Crystal	Symmetry	Method	Result
stannite Cu$_2$CdSnS$_4$	I-42m	DFT-r2SCAN	bulk modulus B 72 GPa
Sr$_2$NiBiN	P4/mmm	DFT-r2SCAN	Ni 3d orbital occupancy per atom 8.7; nickel 3d band centre (filled states only, Fermi level at zero) -2.07 eV; Bi 6s orbital occupancy per atom 1.8; bismuth 6s band centre (filled states only, Fermi level at zero) -10.49 eV; Bi 6p orbital occupancy per atom 4.4; bismuth 6p band centre (filled states only, Fermi level at zero) -1.96 eV
Zr$_2$WRu$_5$B$_2$	P4/mbm	DFT-r2SCAN	ε$_2$ at 0.5 eV excluding the intraband (Drude) term 6.4; ε$_2$ at 0.75 eV excluding the intraband (Drude) term 8.3; ε$_2$ at 1 eV excluding the intraband (Drude) term 13; ε$_2$ at 1.25 eV excluding the intraband (Drude) term 20; ε$_2$ at 1.5 eV excluding the intraband (Drude) term 29; ε$_2$ at 2 eV excluding the intraband (Drude) term 35
Ti3NbPd2	P4/mmm	DFT-r2SCAN	Pd NQCC (absolute value) 106 MHz; max. NQR freq. (Pd) 31.7 MHz
Zn$_2$Ti$_3$O$_8$	C2/m	DFT-r2SCAN	elastic constant C$_{46}$ -33.5 GPa
KAmO$_4$	C2/c	DFT-HSE06	calculated minimum vertical gap between the valence and conduction bands 1.43 eV
U$_3$VSb$_5$	P6$_3$/mcm	DFT-r2SCAN	mean Bader basin volume V$_{Bader}$ of U 22.7 Å^3; mean Bader basin volume V$_{Bader}$ of V 12.9 Å^3; mean Bader basin volume V$_{Bader}$ of Sb 29.7 Å^3
Ba$_2$Pt$_2$Zn	Immm	DFT-r2SCAN	DOS at E$_F$ with SOC 0.54 per eV per atom
Bi$_3$AuS$_5$	C2/m	r2SCAN+rVV10	Bi 6s orbital occupancy per atom 1.9; VBM-referenced center of mass of the occupied Bi 6s partial DOS -10.99 eV; Bi 6p orbital occupancy per atom 2.2; Au 5d orbital occupancy per atom 9.6; VBM-referenced center of mass of the occupied Au 5d partial DOS -3.49 eV; S 3p orbital occupancy per atom 4.7
LaYAu2Ga2	P-3m1	DFT-r2SCAN	lightness in the CIE L*a*b* color space 76; CIELAB a* (+ red, − green) -1; colour coordinate b* 9; C*$_{ab}$ 9
Ta$_2$Pd$_8$Ga	Immm	DFT-r2SCAN	Ta 5d projected DOS at the Fermi level (states/eV per Ta atom) 0.63; Pd 4d projected DOS at the Fermi level (states/eV per Pd atom) 0.15; Ga 4s projected DOS at the Fermi level (states/eV per Ga atom) 0.030; Ga 4p projected DOS at the Fermi level (states/eV per Ga atom) 0.18
NiRh$_2$B$_2$	C2/c	DFT-r2SCAN	N(E$_F$) 0.54 per eV per atom
LaMg$_6$Ag$_4$	P-6m2	DFT-r2SCAN	λ$_{dip}$ (reflectance) 490 nm; minimum reflectance of the dip 55 %
Y$_2$TiMnSi$_2$	P-4m2	DFT-r2SCAN	total magnetic moment per atom 0.15 μB/atom
MoP2O7	C2	r2SCAN+U	maximum sphere-projected spin moment 1.13 μB
CaGa$_4$	C2/m	DFT-r2SCAN	average interband ε₂ between 800 and 2500 nm 47
Na$_2$CoPdO$_4$	P2/m	r2SCAN+U	distance between the nearest cobalt and oxygen atoms 1.96 angstrom; distance between the nearest palladium and oxygen atoms 2.04 angstrom; distance between the nearest sodium and oxygen atoms 2.28 angstrom
HfPd5P	P4/mmm	DFT-r2SCAN	calculated E$_g$ (with SOC) 0.00 eV
Pd$_9$CuBi$_2$	P4/mmm	DFT-r2SCAN	lightness in the CIE L*a*b* color space 85; CIELAB a* (+ red, − green) -1; colour coordinate b* 1; C*$_{ab}$ 2
NaLaEuH$_6$	P3	DFT-r2SCAN	VBM offset between the two spin channels 2.88 eV; fully spin-polarised energy range at the bottom of the conduction band 0.15 eV
Sc$_2$ZrN$_2$	Immm	DFT-r2SCAN	lightness in the CIE L*a*b* color space 72; CIELAB a* (+ red, − green) 2; colour coordinate b* 16; C*$_{ab}$ 16
ZnC$_4$N$_4$H$_2$S$_6$	Pbcn	r2SCAN+rVV10	H NQCC (absolute value) 0.209 MHz; max. NQR freq. (H) 0.166 MHz
Na$_3$MgIn$_3$I$_8$	R-3m	r2SCAN+rVV10	Mg NQCC (absolute value) 0.093 MHz; max. NQR freq. (Mg) 0.028 MHz; V$_{zz}$ at the In nucleus -2.12 ×10²¹ V/m²; asymmetry parameter η of the In EFG tensor 0.67; In NQCC (absolute value) 39.6 MHz; max. NQR freq. (In) 6.36 MHz
ScZnSi	Pnma	DFT-r2SCAN	Zn NQCC (absolute value) 8.62 MHz; max. NQR freq. (Zn) 2.57 MHz; V$_{zz}$ at the Si nucleus 2.98 ×10²¹ V/m²; asymmetry parameter η of the Si EFG tensor 0.24